| crystal | case | method | remark | O–H bond length [Å] | O–Si bond length [Å] | surface–adsorbate O–Hf bond length [Å] |
|---|---|---|---|---|---|---|
| silanol-terminated SiO2 (α-cristobalite, (101) face) with 4.9 single ≡Si–OH sites per nm² | surface O atom (bonded to H and Si, and to Hf of the adsorbate; 0.2 Å below the adsorbate-free surface's top heavy atom) beside the adsorbed product of the step Ga-O-H* + HfCl4 → Ga-O-HfCl3* + HCl (earlier: GaMe3 binds at O-H and loses Me as CH4, then H2O replaces the grafted group's Me with OH, releasing CH4 (twice)), coverage = 0.61/nm2 | r²SCAN+rVV10 | the product may have lower forms | 0.98 | 1.67 | 2.47 |